## Fe(111) deposited on GaS(0001)
r2SCAN+rVV10 results
smallest cross-interface atomic separation: 2.21 Å
interface dipole potential: -0.39 eV

## crystalline Ru on amorphous HfO2 with 7 O/nm² between them
r2SCAN with HSE06 band edges results
remark: a learned potential made the glass; doubtful
ΦBp: 2.419 eV

## InP(110) deposited on AlSb(110)
r2SCAN+rVV10 results
work of separation per unit interface area: 1.65 J/m^2
min. cross-interface atomic distance: 2.37 Å
interface dipole energy: -0.02 eV

## HfSi2(021) deposited on Nb5Se4(110)
r2SCAN+rVV10 results
work of separation per unit area: 1.20 J/m^2
smallest cross-interface atomic separation: 2.49 Å
work function of HfSi2 minus that of Nb5Se4: 1.12 eV

## substitutional Ge at the SiO2/Si(001) interface, Si site, rough interface model, 1.69×10¹⁴ per cm²
r²SCAN results
remark: an idealized interface; this method failed its lab check
solute segregation energy ΔE_seg referenced to a bulk-like site in Si: -0.07 eV
upward shift of the SiO2 band edges relative to silicon caused by the dopant: -0.01 eV

## In3Ni on amorphous ZrO2
r2SCAN with HSE06 band edges results
remark: a learned potential made the glass; doubtful
ΦBp: 3.96 eV

## ZrSiO4(110) deposited on MoN(11-20)
r2SCAN+rVV10 results
remark: this method missed its lab check
film k-value (static, out-of-plane): 12.4

## RhSi(110) deposited on CdTe(110)
r2SCAN+rVV10 results
smallest cross-interface atomic separation: 2.49 Å
interface dipole potential: 0.99 eV

## Pm-3m TiRu(100) on I41/amd WB(001)
r2SCAN+rVV10 results
work of separation per unit area: 5.31 J/m^2
smallest cross-interface atomic separation: 2.26 Å
work function of TiRu minus that of WB: -0.60 eV

## Co(0001) on top of LaInO3(001)
r2SCAN+rVV10 results
equilibrium interfacial distance d0: 1.42 Å

## AlP(110)/Sr3BiN(110) stack
r2SCAN+rVV10 with HSE06 band edges results
valence band offset of AlP with respect to Sr3BiN: -1.75 eV
conduction band offset of AlP with respect to Sr3BiN: -0.21 eV

## Mo2GaC(0001) deposited on SrO(100)
r2SCAN+rVV10 results
smallest cross-interface atomic separation: 2.34 Å
interface dipole potential: 3.31 eV

## 4H SiC(11-20)/polar orthorhombic ZrO2(100) stack
r2SCAN+rVV10 with HSE06 band edges results
valence band offset of SiC with respect to ZrO2: 2.93 eV
conduction band offset of SiC with respect to ZrO2: 0.57 eV

## LiTaO3(11-20) deposited on cubic LaAlO3(110)
r2SCAN+rVV10 results
work of separation per unit area: 3.05 J/m^2
smallest cross-interface atomic separation: 1.88 Å
interface dipole potential: 0.57 eV

## AlAsP (P content 12.5%)/ZnCdSe (Zn content 87.5%) heterostructure grown on GaAs(110)
HSE06+SOC results
valence band offset of AlAs0.875P0.125 with respect to Zn0.875Cd0.125Se: 0.390 eV
calculated bandgap of AlAs0.875P0.125: 1.987 eV
calculated bandgap of Zn0.875Cd0.125Se: 2.143 eV

## PdSn3 on ZnO(0001)
r²SCAN results
γ_int: 1.00 J/m^2

## HfSi2(010)/Si(001) contact with Sb dopant atoms on interfacial Si sites, 1.69×10¹⁴ per cm²
HSE06 results
remark: an idealized interface; the same calculation in r2SCAN failed its lab check
n-SBH shift relative to the undoped interface: -0.05 eV

## P4/mmm MnGa(110) on F-43m BeS(110)
r2SCAN+rVV10 results
remark: this method failed a lab check: work of separation
work of separation per unit area: 0.52 J/m^2

## P4/mmm MnIr(112) on P4/nmm PaAs2(001)
r2SCAN+rVV10 results
work of separation per unit area: 2.73 J/m^2
smallest cross-interface atomic separation: 2.49 Å
work function of MnIr minus that of PaAs2: -0.31 eV

## interfacial antimony impurity on silicon lattice sites, epitaxial NiSi2(111) on Si(111), type B, 1.95×10¹⁴ per cm²
r²SCAN results
remark: a nearly equal site gives another shift; a lone dopant may differ; an idealized interface; this method failed its lab check
electron SBH: 0.39 eV
valence-band Schottky barrier: 0.39 eV

## I-42d AgInS2(101) on P63/mmc InGaO3(0001)
r2SCAN+rVV10 with HSE06 band edges results
valence band offset of AgInS2 with respect to InGaO3: 2.34 eV
conduction band offset of AgInS2 with respect to InGaO3: 0.50 eV

## Pm-3m SrHg(100) on F-43m InP(100)
r2SCAN+rVV10 results
remark: this method failed a lab check: work of separation
work of separation per unit area: 1.50 J/m^2

## ZnSe(100)/CdSnP2(100) stack, coincidence cell 3
r2SCAN+rVV10 with HSE06 band edges results
remark: not checked against measurements
valence band offset of ZnSe with respect to CdSnP2: -0.16 eV
conduction band offset of ZnSe with respect to CdSnP2: 0.98 eV

## R-3m RbDyS2(0001) on P4/nmm LaSF(001)
r2SCAN+rVV10 results
work of separation per unit area: 0.30 J/m^2
smallest cross-interface atomic separation: 3.63 Å
interface dipole potential: -2.87 eV

## a-HfSiO4–crystalline OsTa interface, interfacial oxygen 4.5 nm⁻²
r2SCAN with HSE06 band edges results
remark: a learned potential made the glass; doubtful
ΦBp: 4.049 eV

## Sr contact on In2AsP(001)
r²SCAN results
γ_int: -3.61 J/m^2

## TiSi(001)/Si(111) contact with Ga dopant atoms on interfacial Si sites, 1.95×10¹⁴ per cm²
r²SCAN results
remark: an idealized interface; this method failed its lab check
n-SBH shift relative to the undoped interface: 0.37 eV

## a-Sc0.7Mg0.3O1.35/GaN insulator-semiconductor interface
dielectric-dependent PBE0 results
remark: a learned potential made the glass
calculated forbidden gap width of the dielectric: 5.845 eV

## LaScO3/CaHf0.75Ti0.25O3 on CaHf0.75Ti0.25O3(001)
a dielectric-dependent hybrid+SOC results
remark: this method failed a lab check: barrier for electrons
conduction band offset of CaHf0.75Ti0.25O3 with respect to LaScO3: -1.426 eV

## GaP(110) deposited on AlN(11-20)
r2SCAN+rVV10 results
work of separation per unit area: 1.21 J/m^2
smallest cross-interface atomic separation: 1.82 Å
interface dipole potential: 0.99 eV

## ScAuSn(110)/cubic ZrO2(110) stack
r2SCAN+rVV10 with HSE06 band edges results
valence band offset of ScAuSn with respect to ZrO2: 4.40 eV
conduction band offset of ScAuSn with respect to ZrO2: -0.44 eV

## W(110) on TiB(101) (FeB structure)
r2SCAN+rVV10 results
interface separation energy: 4.48 J/m^2
effective work of adhesion min(W_sep, 2γ_metal): 4.48 J/m^2
θc: 82 deg
equilibrium interfacial distance d0: 1.82 Å